When an O atom (bonded to 1 In, 1 Ga and 1 Zn; 3.96 Å from the defect) at interstitial H (charge -1; as a hydroxyl; nearest metals Ga at 2.5 Å, In at 2.7 Å, Zn at 3.0 Å, In at 3.4 Å and In at 3.5 Å) in a-InGaZnO4 model prepared by cooling at 270 K/ps is calculated with HSE06 on r²SCAN geometries (remark: such values missed their lab check; a learned potential made the glass; it may ionize in a larger cell; metals trap two of the electrons, and in HSE06 such forms are almost never as stable as charge +1), the ¹⁷O C_Q is 5.16 MHz.